DFT results

short-circuited metal-insulator-metal stack (metal: Mo(110), insulator: wurtzite Al0.75Sc0.25N(0001)), single-domain ordered alloy film of 8 cation planes, less abundant cation in zigzag chains, atomically sharp contacts to bcc molybdenum strained to the film; LDA on r²SCAN+rVV10 geometries (remark: not checked against measurements; the electrode is strained by up to 6.3%); internal electric field along the film normal (positive along the polarization): 4.1 MV/cm
F on O's site in amorphous In-Ga-Zn oxide (In:Ga:Zn = 2:1:2), at an O site originally bonded to Zn at 2.01 Å, In at 2.08 Å, In at 2.19 Å, In at 2.24 Å, Fermi level at the conduction band minimum, against ½F2 and ½O2; HISS (remark: a learned potential made the glass; not checked against measurements; one site in one model; the ion has left its site, so it's more like an interstitial near a neutral vacancy); E^f (q = -1): 0.14 eV
amorphous phase of In-Ga-Zn-O with 2:1:3 cation stoichiometry, O atom (bonded to 1 In and 2 Zn; to 1 In, 1 Ga and 2 Zn without the defect; 3.82 Å from the defect) at an O vacancy holding one H (charge -1; as H on metal; the missing O was bonded to 1 In, 1 Ga and 2 Zn; nearest metals In at 1.9 Å, Ga at 1.9 Å, Zn at 2.4 Å, Zn at 2.4 Å and Zn at 3.4 Å); HSE06 on r²SCAN geometries (remark: such values missed their lab check; a learned potential made the glass; it may ionize in a larger cell; metals trap two of the electrons, and in HSE06 such forms are almost never as stable as charge +1); ¹⁷O quadrupole coupling C_Q (eQV_zz/h): 2.70 MHz
SiO2(101) surface (α-cristobalite) bearing 4.9 OH/nm² as single silanols, reaction O-H* + O-HfCl3* → (O)2HfCl2* + HCl (later ligand exchange; following O-H* + HfCl4 → O-HfCl3* + HCl; the grafted Hf is bonded to one O and one OH of the surface), 1.63 nm² supercell; r²SCAN+rVV10; ΔZPE‡: -0.15 eV; zero-point correction to ΔE_rxn, to the separated products: -0.16 eV
amorphous In-Ga oxide (In:Ga = 3:1), O atom (bonded to 3 In at 2.03 to 2.07 Å), defect-free, quenched sample 2; LAK on r²SCAN geometries (remark: such values missed their lab check; a learned potential made the glass); ¹⁷O quadrupole coupling C_Q (eQV_zz/h): 4.92 MHz
amorphous phase of In-Ga-Zn-O with 5:1:3 cation stoichiometry, O vacancy (charge +1; the missing O was bonded to 4 In; nearest metals In at 1.9 Å, In at 2.1 Å, In at 2.1 Å, In at 2.5 Å and Zn at 3.2 Å); HSE06 on r²SCAN geometries (remark: not checked against measurements; a learned potential made the glass; the structure isn't a minimum in HSE06; it may ionize in a larger cell; this form is never the stable one in HSE06); rms EPR linewidth ΔB_rms (whole pattern, In, Ga and H hyperfine structure): 153.0 mT; root-mean-square width of the entire electron spin resonance spectrum arising from indium, gallium and hydrogen hyperfine interactions (neglecting the nucleus that broadens it most): 112.7 mT; participation ratio (PR) of the spin density as a fraction of a roughly 170-atom cell: 0.097
amorphous Al2O3 surface bearing 7.2 OH groups per nm², reaction Si3H8 → SiH(SiH3)2* + H*, surface cell area 1.11 nm²; optB88-vdW//r²SCAN+rVV10 (remark: r2SCAN+rVV10 missed its lab check on barriers; a higher saddle may lie on the way; one patch of a glass that a learned potential made; the slab has a lower form); apparent barrier (transition state vs. separated reactants): 0.62 eV
monoclinic InGaZnO4 (space group P2/m), oxygen–zinc divacancy (VO–VZn), Ga and Zn ordered in rows, charge +1, spin 1/2, on the O site with 2 Ga and 2 Zn at a mean 1.99 Å, about C1 symmetry, nucleus: In with 6 O at 2.12 to 2.23 Å, 2.22 Å from the atom with the most spin; HSE06 (remark: the isotropic part lacks core polarization); A(¹¹⁵In) principal value (smallest in magnitude): -200 MHz; principal ¹¹⁵In hyperfine coupling constant of intermediate magnitude: -207 MHz; largest-magnitude principal value of the ¹¹⁵In hyperfine tensor: -209 MHz